Calculated properties

| Compound | Symmetry | System | Theory | A_iso(¹³C) [MHz] | ¹³C anisotropic hyperfine parameter b (A∥ = a + 2b) [MHz] | N↑ − N↓ in the atom's Voronoi cell [electrons] | Local s-channel spin population (PAW-sphere projection) [electrons] | Local p-channel spin population (PAW-sphere projection) [electrons] |
|---|---|---|---|---|---|---|---|---|
| 4H-SiC | P63mc | interstitial Ti, 4H polytype, charge +2, spin 1, about C3v symmetry, nucleus: C with 4 Si at 1.78 to 1.90 Å, 3.99 Å from the atom with the most spin, mean of 3 alike | HSE06 | 4.95 | 0.70 | 0.008 | 0.001 | 0.004 |